Q: What does HSE06 hybrid DFT give for Na4DyPu3S8 (space group R-3m, No. 166) (remark: 4f levels left out)?
A: The theoretical E_gap is 2.3 eV.

Q: What does HSE06 hybrid DFT give for Cs4NaMn3Br12 (space group Im-3m, No. 229)?
A: The theoretical E_gap is 0.0 eV.

Task: estimate the r2SCAN meta-GGA result for AcPtH2 (space group R-3m, No. 166).
Answer: theoretical E_gap 0.0 eV

Q: What does r2SCAN meta-GGA give for NiRh3In4 (space group I4/mmm, No. 139)?
A: The theoretical E_gap is 0.0 eV.

Task: estimate the r²SCAN+rVV10 result for NiPSe3 (space group R-3).
Answer: theoretical E_gap 1.2 eV
In experiments on NiPSe3 (C2/m), the optical gap is 1.2 eV.

Task: estimate the HSE06 hybrid DFT result for Y2MnSe4 (space group Fd-3m).
Answer: theoretical E_gap 2.0 eV

Q: What does HSE06 hybrid DFT give for BaF (space group R-3m, No. 166)?
A: The theoretical E_gap is 0.0 eV.

Q: What does r2SCAN meta-GGA give for CaRhZn (space group Imma, No. 74)?
A: The theoretical E_gap is 0.0 eV.

Q: What does r²SCAN+rVV10 give for C30H24Mo4N6Ni2O14 (space group P-1, No. 2)?
A: The theoretical E_gap is 2.0 eV.

Task: estimate the HSE06 hybrid DFT result for BaAg2GaF8 (space group P-1, No. 2).
Answer: theoretical E_gap 0.8 eV

Task: estimate the r2SCAN meta-GGA result for Ba4GeN4 (space group P-1, No. 2).
Answer: theoretical E_gap 1.5 eV

Q: What does HSE06 hybrid DFT give for NiNbO4 (space group I41md, No. 109)?
A: The theoretical E_gap is 2.1 eV.